{"compound": "neodymium oxyselenide", "space_group": "#164", "method": "HSE06 hybrid DFT", "lattice thermal conductivity in HSE06 at 300 K in the best direction [W/(m K)]": 14.01}
{"compound": "As2CaO8Zr", "space_group": "#119", "method": "HSE06 hybrid DFT", "lattice thermal conductivity in HSE06 at 300 K in the best direction [W/(m K)]": 10.79}
{"compound": "AlB2BiO6", "space_group": "#5", "method": "HSE06 hybrid DFT", "lattice thermal conductivity in HSE06 at 300 K in the best direction [W/(m K)]": 3.93}
{"compound": "AlCaO6ScSi", "space_group": "#14", "method": "HSE06 hybrid DFT", "lattice thermal conductivity in HSE06 at 300 K in the best direction [W/(m K)]": 6.41}
{"compound": "SrSiO3", "space_group": "P-1", "method": "HSE06 hybrid DFT", "lattice thermal conductivity in HSE06 at 300 K in the best direction [W/(m K)]": 2.82}
{"compound": "Al4O8Si", "space_group": "#12", "method": "HSE06 hybrid DFT", "lattice thermal conductivity in HSE06 at 300 K in the best direction [W/(m K)]": 42.67}
{"compound": "Mg2O8Sn3", "space_group": "#186", "method": "HSE06 hybrid DFT", "lattice thermal conductivity in HSE06 at 300 K in the best direction [W/(m K)]": 13.70}
{"compound": "yttrium indium oxide", "space_group": "#185", "method": "HSE06 hybrid DFT", "lattice thermal conductivity in HSE06 at 300 K in the best direction [W/(m K)]": 12.17}
{"compound": "magnesium zirconate", "space_group": "#161", "method": "HSE06 hybrid DFT", "lattice thermal conductivity in HSE06 at 300 K in the best direction [W/(m K)]": 11.12}
{"compound": "lutetium hafnate", "space_group": "#12", "method": "HSE06 hybrid DFT", "lattice thermal conductivity in HSE06 at 300 K in the best direction [W/(m K)]": 5.84}